At the r2SCAN+rVV10 level, the etch step CH3F(g) → CH3 (on 1 Si) + F (on 1 Si) (CH3F breaking its C-F bond) on clean 4H-SiC(11-20) (1.07 nm² cell) (remark: not checked against measurements) shows an E_product − E_reactants for the same dissociation (reactants separated, product the lowest in energy found and possibly bonded otherwise than written) of -4.38 eV. At the r2SCAN+rVV10 level, the etch step *HfF4 + HF(g) → *HfF4-F + H (on 1 O) (HF splitting its H-F bond) on F-terminated m-HfO2(-111) (18.3 F nm⁻²) (at a site where one Hf atom starts bonded to O at 1.96, O at 1.98, O at 2.22, F at 2.01, F at 2.05, F at 2.14, F at 2.34 Å, 1.31 nm² cell) (remark: not checked against measurements; an adsorbed atom ends beneath the surface; other bonds change too; the surface is metastable, as it has a lower form) shows an E_product − E_reactants for the same dissociation (reactants separated, product the lowest in energy found and possibly bonded otherwise than written) of -0.16 eV.